First-principles data

We ran DD-PBE0 on HSE06 geometries on Al-site Mn in w-AlN (charge +2, spin 1, about C3v symmetry, nucleus: Al with 4 N at 1.87 to 1.97 Å, 3.12 Å from the atom with the most spin, mean of 3 alike) (remark: the isotropic part lacks core polarization) and found that its isotropic component of the aluminum-27 hyperfine interaction is 5.49 MHz and its b(²⁷Al) = (A∥ − A_iso)/2 is 1.06 MHz. We ran HSE06 on Hf on Al's site next to Mg on Al's site in theta-Al2O3 (space group C2/m) (charge -1, spin 1/2, on the Al site with 6 O at a mean 1.93 Å and the Al site with 6 O at a mean 1.93 Å, about C1 symmetry, nucleus: Al with 4 O at 1.75 to 1.80 Å, 3.01 Å from the atom with the most spin) (remark: the isotropic part lacks core polarization) and found that its isotropic component of the aluminum-27 hyperfine interaction is 15.4 MHz and its b(²⁷Al) = (A∥ − A_iso)/2 is 5.98 MHz. When Al on Hf's site next to F on O's site in HfZrO4 (space group Pc) (polar orthorhombic phase, Hf and Zr in alternate (001) planes, charge +1, spin 1/2, on the O site with 2 Hf and 1 Zr at a mean 2.11 Å, about C1 symmetry, nucleus: Al with 5 O at 1.84 to 1.96 Å, part of the defect, 1.96 Å from the atom with the most spin) is calculated with HSE06 (remark: a lower, rearranged state exists; the isotropic part lacks core polarization), the isotropic component of the aluminum-27 hyperfine interaction is -24.4 MHz and the b(²⁷Al) = (A∥ − A_iso)/2 is 0.93 MHz. We ran r2SCAN on HSE06 geometries on an Al–vacancy defect pair (Al_B–Va_N) in h-BN (space group P6_3/mmc, #194) (at the measured lattice, charge 0, spin 1/2, about C2 symmetry, nucleus: Al with 2 N at 1.79 Å, part of the defect, 2.19 Å from the atom with the most spin) (remark: the isotropic part lacks core polarization) and found that its isotropic component of the aluminum-27 hyperfine interaction is -94.7 MHz and its b(²⁷Al) = (A∥ − A_iso)/2 is 18.2 MHz. We ran DD-PBE0 on HSE06 geometries on a complex of Si-site Al and Si-site vanadium in 4H-SiC (4H polytype, charge -1, spin 1/2, on the hexagonal site of Si and the quasi-cubic site of Si, about Cs symmetry, nucleus: Al with 4 C at 1.97 to 2.00 Å, part of the defect, 3.09 Å from the atom with the most spin) (remark: the isotropic part lacks core polarization) and found that its isotropic component of the aluminum-27 hyperfine interaction is -1.89 MHz and its b(²⁷Al) = (A∥ − A_iso)/2 is -0.69 MHz.